First-principles data

At the Stillinger-Weber (force field) level, tetragonal Zn₃Cd₂S₄Se (space group I-4m2, no. 119) shows a lowest zone-center optical phonon frequency (negative if imaginary) of 62.44 cm-1.
At the PET-MAD-S 1.6 (machine-learned potential) level, hexagonal Ga₃PtNb₂ (space group P6₃/mmc, no. 194) shows a lowest zone-center optical phonon frequency (negative if imaginary) of 53.55 cm-1.
At the PET-MAD-S 1.6 (machine-learned potential) level, tetragonal CuMoTi₂ (space group P4/mmm, no. 123) shows a lowest zone-center optical phonon frequency (negative if imaginary) of 149.4 cm-1.
According to PET-OMat-S (machine-learned potential), tetragonal Al₄NiPtRu₂ (space group P4/mmm, no. 123) has a lowest zone-center optical phonon frequency (negative if imaginary) of 79.46 cm-1.